Computed values

Task: estimate the PBEsol result for K2GeMoN4 [I-4].
Answer: conduction-band effective mass 1.06 mₑ